Computed values

Crystal, Space group, System, Method, Result
Mg4InSn, P4/mmm, 119Sn Mössbauer spectrum, r2SCAN, Sn Mössbauer shift δ (w.r.t. CaSnO₃ or SnO₂) 1.82 mm/s; tin quadrupole splitting Δ -0.10 mm/s; V_zz(Sn) 1.17 ×10²¹ V/m²; asymmetry parameter η of the Sn EFG tensor 0.00
protoenstatite (MgSiO₃), -, -, r2SCAN, electron density-of-states effective mass 0.44 m₀; N_C (300 K) 7.4e+18 per cm³; energy difference between the first and second conduction bands 1.78 eV; effective mass of a hole (m*_h) 4.6 m₀; hole density-of-states effective mass 5.9 m₀; valence band effective density of states N_v at room temperature 3.6e+20 per cm³
BaGeTe₂, "C2/c, No. 15", -, r2SCAN+rVV10 shifted to the HSE06 gap, theoretical absorption onset energy minus bandgap 0.22 eV; photon energy hν at the 10 per micron onset of direct absorption 2.44 eV; direct-transition absorption coefficient α(589 nm) 0.00 per μm; limiting efficiency of a 0.5-micrometre-thick solar cell based on the direct absorption spectrum 16.0 %
Ti₂PtAu, "P4/mmm, No. 123", -, r2SCAN, optical reflectivity R at 450 nm 48 %; optical reflectivity R at 550 nm 50 %; optical reflectivity R at 633 nm 56 %; optical reflectivity R at 650 nm 57 %
Ti5CuSn3, P63/mcm, -, r2SCAN, volume magnetization μ_0M 0.17 T; spin polarization at the Fermi level -9 %
TiIrGe, "P-6m2, No. 187", -, r2SCAN, shear modulus G 82.2 GPa; modulus of elasticity in tension 218 GPa; Poisson ratio (ν) 0.32; ρ_calc 11.5 g/cm3; bulk modulus −V(∂P/∂V) 202 GPa; universal elastic anisotropy (A_U) 0.85
Na₃Ce₂YSe₆, "C2/m, No. 12", -, r2SCAN+rVV10, avg. Bader vol. (Na) 9.7 Å^3; avg. Bader vol. (Ce) 21.0 Å^3; avg. Bader vol. (Y) 15.3 Å^3; avg. Bader vol. (Se) 38.9 Å^3
Ba₈Pd₂PtAu, "P2/m, No. 10", -, r2SCAN, avg. Bader vol. (Ba) 43.1 Å^3; avg. Bader vol. (Pd) 49.2 Å^3; avg. Bader vol. (Pt) 49.6 Å^3; avg. Bader vol. (Au) 54.4 Å^3
LaAu3Al3, Pmmn, -, r2SCAN, real dielectric function ε_1(633 nm) -3.3; imaginary relative permittivity (2nk) at 633 nm 16
SrMgIr₂Ga₂, "P-3m1, No. 164", -, r2SCAN, unscreened Drude ħω_p 4.16 eV; smallest principal value of unscreened ħω_p 1.91 eV; lowest bulk plasmon energy 14.51 eV; plasmonic figure of merit −ε′/ε″ at 633 nm 0.19; α_s (opaque sample) 43 %; T_lum (film thickness 10 nm) 30 %
C₁₃H₇CdNO₅, "P-1, No. 2", -, r2SCAN+rVV10, K_0 26 GPa
Li₅SbS₃I₂, "Pnnm, No. 58", -, r2SCAN, energy offset between the first and second valence bands 0.00 eV
Ca4Au3Si, Pmm2, -, r2SCAN, 3d-projected local density of states at the Fermi level per eV per calcium atom 0.41; 5d-projected local density of states at the Fermi level per eV per gold atom 0.043; 3p-projected local density of states at the Fermi level per eV per silicon atom 0.87
Gd₂W₂O₉, "P2₁/c, No. 14", -, r2SCAN, occupation n_2p per O atom 4.8; band center ε_2p − E_VBM of occupied O states -2.37 eV
CsBaNpBr₆, "P-31c, No. 163", -, r2SCAN+U, avg. Bader vol. (Cs) 41.5 Å^3; avg. Bader vol. (Ba) 29.2 Å^3; avg. Bader vol. (Np) 22.5 Å^3; avg. Bader vol. (Br) 45.5 Å^3
FrTe₃Se, "P-1, No. 2", -, r2SCAN+rVV10, V_zz(Fr) -9.46 ×10²¹ V/m²; asymmetry parameter η of the Fr EFG tensor 0.73; V_zz(Se) 51.5 ×10²¹ V/m²; asymmetry parameter η of the Se EFG tensor 0.57
AgZnNiF₆, "C2/c, No. 15", -, r2SCAN+U, B/G ratio 3.04; longitudinal wave velocity 4.70 km/s; transverse elastic wave velocity v_t 2.25 km/s; Debye-averaged speed of sound 2.53 km/s; Debye temperature T_D 324 K; minimum lattice contribution to the thermal conductivity 0.95 W/(m·K)
HfTaNi6, P-6m2, -, r2SCAN, N(E_F) 0.40 per eV per atom
Hf₃CrCo₈, "R3m, No. 160", -, r2SCAN, plasma energy 2.43 eV; r.m.s. Fermi speed 1.77 ×10⁵ m/s; ρ_0λ product 16.9 ×10⁻¹⁶ Ω m²; min. plasma freq. 1.79 eV; largest intraband plasma frequency 2.70 eV; best-axis ρλ 14.7 ×10⁻¹⁶ Ω m²
SrAgSbSe₃, "P2₁/m, No. 11", -, r2SCAN+rVV10, effective mass of electrons 0.28 m₀
B2P2N2Br4Cl6, Cmce, -, r2SCAN+rVV10 shifted to the HSE06 gap, photon energy hν at the 1 per micron onset of direct absorption 4.54 eV; theoretical absorption onset energy minus bandgap 0.09 eV; photon energy hν at the 10 per micron onset of direct absorption 4.74 eV; direct-transition absorption coefficient α(589 nm) 0.00 per μm; limiting efficiency of a 0.5-micrometre-thick solar cell based on the direct absorption spectrum 0.0 %
Pt5Ga2Al, Pbam, -, r2SCAN, optical reflectivity R at 450 nm 53 %; optical reflectivity R at 550 nm 57 %; optical reflectivity R at 633 nm 63 %; optical reflectivity R at 650 nm 63 %
AgAuTeSe₃, "P2₁/m, No. 11", -, r2SCAN+rVV10, interband imaginary permittivity ε″ at 3 eV 14; interband imaginary permittivity ε″ at 5 eV 7.9
Cs₃KMn₂Br₈, "P-3m1, No. 164", -, r2SCAN+U+rVV10, minimum manganese–bromine bond distance d_min 2.44 Å; minimum potassium–bromine bond distance d_min 3.07 Å; minimum cesium–bromine bond distance d_min 3.43 Å